Calculated properties

Calculations on BrCl2Cs2I3Sn (Cm, No. 8) with DFT-LDA (remark: doubtful: it includes the strain energy of another functional's geometry) yield an energy of mixing from Cs2SnCl3I3 and Cs2SnBr3I3 in the Fmm2 structure of 0.046 meV/atom.